Q: What does r2SCAN meta-GGA give for Sn5S2Se2Te in R3m?
A: The formation energy from the elements is -0.4 eV/atom.

Task: estimate the MACE-MPA-0 (machine-learned potential) result for La2TeH4 in R-3m.
Answer: formation energy from the elements -0.9 eV/atom